First-principles data

formula; space group; case; method; modulus of rigidity [GPa]; Young's modulus E [GPa]; experiment
Hg(C5H3N6)2·2H2O; #14; -; r2SCAN+rVV10; 6; 17; -
Sn4FeLa2; #38; -; DFT-r2SCAN; 35; 88; -
α-Pt3Nb; -; -; DFT-r2SCAN; 91; 245; -
CdMgTe2; #115; -; DFT-r2SCAN; 14; 37; -
NaCu2S2; P-3m1; -; DFT-r2SCAN; 25; 66; -
Ti4C2ON; #166; -; DFT-r2SCAN; 170; 419; -
SmTlS2; #166; -; r2SCAN+rVV10; 28; 72; -
AsSe2; #12; -; r2SCAN+rVV10; 13; 34; -
BeRu2Dy2; #71; -; DFT-r2SCAN; 38; 102; -
TlZr4C3; #194; -; DFT-r2SCAN; 110; 267; -
Rh4SnSb3; Pm; -; DFT-r2SCAN; 62; 164; -
AgErTe2; #113; -; r2SCAN+rVV10; 25; 63; -
RbPbAsO4; Pnma; -; DFT-r2SCAN; 16; 41; -
spinel manganese(IV) oxide; -; -; r2SCAN+U; 76; 185; -
OsWSc; #63; -; r2SCAN+rVV10; 76; 204; -
Au2ZnO4; #141; -; DFT-PBEsol; 27; 72; -
Bi4AgTe6I; #156; NM calculation; r2SCAN+D4; 11.2; 29.3; -
RuMnP; #189; -; DFT-r2SCAN; 95; 246; -
CaY3Ir8; R3m; -; DFT-r2SCAN; 83; 220; -
BiPd9Ti2; #123; -; DFT-r2SCAN; 62; 166; -
ZrSb; #63; -; DFT-r2SCAN; 60; 149; -
Hf4ZnN3; #194; -; DFT-PBEsol; 111; 281; -
IrSbS; Pca21; -; DFT-r2SCAN; 98; 242; -
WVSe2S2; #187; -; DFT-r2SCAN; 25; 60; -
ferroelectric lithium metaniobate; -; -; DFT-r2SCAN; 67; 168; shear modulus = 66.86 GPa (trigonal, single crystal, 298 K, Hill average of single-crystal constants, adiabatic, ultrasonic pulse), Young's modulus = 170 GPa
SrCd2As2; P-3m1; -; r2SCAN+rVV10; 33; 82; -
Sc10Pb4C3; I4/mmm; -; DFT-r2SCAN; 62; 152; -
Bi16FeMg7Ca16; #1; -; r2SCAN+rVV10; 21; 53; -
Mo3Ba4O10; #139; -; DFT-r2SCAN; 72; 187; -
ZnAgZr; #129; -; DFT-r2SCAN; 21; 58; -
GaCa3O; #221; -; r2SCAN+rVV10; 44; 105; -
calcium tetraborate; #31; -; DFT-r2SCAN; 124; 288; -